Compound & System & Theory & Remark & log10 of the uptake-rate selectivity for bare Ge over SiO2 at 400 °C \\
\hline
bare (100) face of germanium (asymmetric dimers, p(2×2) periodicity) versus noncrystalline SiO2 carrying 4.1 OH groups per square nanometre & initial uptake of Si3H8 with no inhibitor, precursor at 10 Pa & transition-state theory on rev-vdW-DF2//r2SCAN+rVV10 (no better than guessing on published processes) & this method missed its lab check on sticking probabilities; first steps on ideal surfaces, not a film's selectivity; one patch of a glass that a learned potential made; the slab has a lower form; this approach missed its lab check on selectivity & 6.4 \\